LAK on r2SCAN geometries predicts that an In atom (bonded to 5 O; 3.66 Å from the defect) at two interstitial H from a split H2 (charge 0; as one H on metal and a hydroxyl; the metals nearest to either H are Zn at 1.6 Å, Zn at 1.7 Å, In at 2.6 Å, Zn at 2.6 Å and In at 2.6 Å) in amorphous In-Zn oxide (In:Zn = 2:1) (remark: such values missed their lab check, which had only other elements; a learned potential made the glass) has an indium-115 quadrupolar coupling C_Q of -180 MHz. r2SCAN with semicore states predicts that an In atom (bonded to 6 O at 2.12 to 2.31 Å) in amorphous In-Ga-Zn oxide (In:Ga:Zn = 3:1:1) (defect-free, quenched sample 5) (remark: such values missed their lab check, which had only other elements; a learned potential made the glass) has an indium-115 quadrupolar coupling C_Q of 188 MHz. LAK on r2SCAN geometries predicts that an In atom (bonded to 5 O at 2.06 to 2.28 Å) in amorphous In-Ga-Zn oxide (In:Ga:Zn = 5:1:6) (defect-free, quenched sample 5) (remark: such values missed their lab check, which had only other elements; a learned potential made the glass) has an indium-115 quadrupolar coupling C_Q of 182 MHz. DFT-r2SCAN gives an In atom (bonded to 5 O; 3.41 Å from the defect) at interstitial H (charge -1; as a hydroxyl; nearest metals Zn at 2.5 Å, Zn at 2.6 Å, Zn at 2.7 Å, Zn at 2.7 Å and Zn at 2.8 Å) in amorphous indium zinc oxide with an atomic In:Zn ratio of 1:3 (remark: such values missed their lab check, which had only other elements; a learned potential made the glass; it may ionize in a larger cell; metals trap two of the electrons, and in HSE06 such forms are almost never as stable as charge +1; includes a lasting rearrangement of the glass) an indium-115 quadrupolar coupling C_Q of 238 MHz and an EFG asymmetry parameter η of 0.37. r2SCAN with semicore states gives an In atom (bonded to 5 O at 2.09 to 2.22 Å) in amorphous In-Ga-Zn oxide (In:Ga:Zn = 2:1:3) (defect-free, quenched sample 6) (remark: such values missed their lab check, which had only other elements; a learned potential made the glass; the sign means little, as η is near 1) an indium-115 quadrupolar coupling C_Q of 253 MHz. r2SCAN with semicore states predicts that an In atom (bonded to 5 O at 2.05 to 2.22 Å) in a-In–Ga–Zn–O with cation ratio In:Ga:Zn = 10:1:1 (pristine, quenched model 5) (remark: such values missed their lab check, which had only other elements; a learned potential made the glass) has an indium-115 quadrupolar coupling C_Q of 139 MHz. DFT-r2SCAN gives an In atom (with a share of the trapped electrons; neighbours O at 2.11, 2.11, 2.21, 2.45 and 2.50 Å; nearest metal Ga at 3.05 Å; 3.49 Å from the defect) at interstitial H (charge -1; as a hydroxyl; nearest metals Ga at 2.5 Å, In at 2.7 Å, In at 2.9 Å, In at 2.9 Å and In at 3.0 Å) in a-In–Ga–Zn–O with cation ratio In:Ga:Zn = 3:2:1 (remark: such values missed their lab check, which had only other elements; a learned potential made the glass; it may ionize in a larger cell; metals trap two of the electrons, and in HSE06 such forms are almost never as stable as charge +1; includes a lasting rearrangement of the glass) an indium-115 quadrupolar coupling C_Q of -217 MHz and an EFG asymmetry parameter η of 0.46. LAK on r2SCAN geometries gives an In atom (bonded to 6 O at 2.14 to 2.32 Å) in amorphous In2O3 (pristine, quenched model 5) (remark: such values missed their lab check, which had only other elements; a learned potential made the glass) an indium-115 quadrupolar coupling C_Q of 72 MHz. DFT-r2SCAN gives an In atom (neighbours O at 2.09, 2.16, 2.16, 2.30 and 2.33 Å; H at 1.80 Å; nearest metal Ga at 3.06 Å; 1.8 Å from the defect) at an O vacancy holding one H (charge -1; as H on metal; the missing O was bonded to 2 In and 2 Ga; nearest metals In at 1.9 Å, Ga at 2.1 Å, In at 2.2 Å, Ga at 2.3 Å and Ga at 3.4 Å) in amorphous In-Ga oxide (In:Ga = 2:1) (remark: such values missed their lab check, which had only other elements; a learned potential made the glass; it may ionize in a larger cell; metals trap two of the electrons, and in HSE06 such forms are almost never as stable as charge +1; includes a lasting rearrangement of the glass) an indium-115 quadrupolar coupling C_Q of -279 MHz and an EFG asymmetry parameter η of 0.46. LAK on r2SCAN geometries predicts that an In atom (neighbours O at 2.05, 2.11, 2.12, 2.22 and 2.41 Å; nearest metal Zn at 3.01 Å; 2.38 Å from the defect) at interstitial H (charge +1; as a hydroxyl; nearest metals In at 2.4 Å, Zn at 2.4 Å, In at 2.7 Å, Zn at 2.7 Å and In at 2.7 Å) in amorphous indium zinc oxide with an atomic In:Zn ratio of 1:1 (remark: such values missed their lab check, which had only other elements; a learned potential made the glass) has an indium-115 quadrupolar coupling C_Q of -264 MHz and an EFG asymmetry parameter η of 0.75. LAK on r2SCAN geometries gives an In atom (bonded to 4 O; 3.63 Å from the defect) at an O vacancy holding one H (charge +1; as H on metal; the missing O was bonded to 3 In and 1 Ga; nearest metals In at 2.1 Å, In at 2.1 Å, Ga at 2.4 Å, In at 2.6 Å and In at 3.6 Å) in amorphous indium gallium oxide with an atomic In:Ga ratio of 3:1 (remark: such values missed their lab check, which had only other elements; a learned potential made the glass) an indium-115 quadrupolar coupling C_Q of 227 MHz. HSE06 on r2SCAN geometries predicts that an In atom (neighbours O at 2.08, 2.16, 2.17, 2.17, 2.32 and 2.32 Å; nearest metal Ga at 3.02 Å; 3.78 Å from the defect) at interstitial H (charge +1; as a hydroxyl; nearest metals In at 2.4 Å, Ga at 2.4 Å, Ga at 2.5 Å, In at 2.6 Å and In at 3.8 Å) in amorphous In-Ga oxide (In:Ga = 1:1) (remark: such values missed their lab check, which had only other elements; a learned potential made the glass) has an indium-115 quadrupolar coupling C_Q of -182 MHz and an EFG asymmetry parameter η of 0.31.